Computed values

crystal  symmetry  theory  result
Sb2TeSe2  No. 62  r2SCAN+rVV10  computed least direct gap 0.84 eV
ordered Mg0.5Cd0.5S  No. 115  DFT-HSE06  computed least direct gap 3.16 eV; computed band gap with spin-orbit coupling 3.14 eV